Computed values

The Hf–vacancy complex (Hf$_{\mathrm{In}}$–V$_{\mathrm{Ga}}$) in InGaZnO$_4$ (space group P2/m, monoclinic) (ordered rows of Ga and Zn, -1 charge state, total spin 1/2, at the In site 6-fold coordinated by O (average 2.19 Å), near-C1 symmetry) was studied in r²SCAN on HSE06 geometries, where its total spin population on the Ga atoms equals -0.01 electrons, its total spin population on the Hf atoms equals 0.00 electrons, its total spin population on the In atoms equals 0.00 electrons, its total spin population on the O atoms equals 0.97 electrons and its total spin population on the Zn atoms equals 0.04 electrons.